First-principles data

Compound  Space group  System  Method  Remark  Result
ordered Hf0.25Ti0.75O2  Immm, no. 71  Hf_Ti^0 defect (site 1 of 2), relative to the pure elements, supercell of 36 atoms  PBEsol  -  defect formation energy -0.9 eV
MgYPd5P2  P4/mmm, no. 123  V_Pd^0 defect (14-fold site), relative to the pure elements, supercell of 36 atoms  TM  doubtful: it includes the strain energy of another functional's geometry  defect formation energy 2.2 eV
Ti4WN5  Fmmm, no. 69  -  r2SCAN  -  volume per atom 10 Å³/atom
MgZnO2  Pmma  -  r2SCAN  -  ΔHf -2.3 eV per atom
RuAl2  I4/mmm, no. 139  Ag_Ru defect, 1 in every 16 substituted  TM  doubtful: it includes the strain energy of another functional's geometry  substitution energy 2.6 eV
Ba5Zn4Ga  P4/mmm  (101) surface, 11.7 Å film  LDA  doubtful: it includes the strain energy of another functional's geometry  surface formation energy 0.9 J/m^2
AuAsTe4  C2/m  (010) surface, 6.3 Å film  HSE06  doubtful: this k-mesh is coarse for a metal  CBM depth below vacuum 4.9 eV
TiHg(110)  P4/mmm, no. 123  12.7 Å thin film  HSE06  -  workfunction 4.0 eV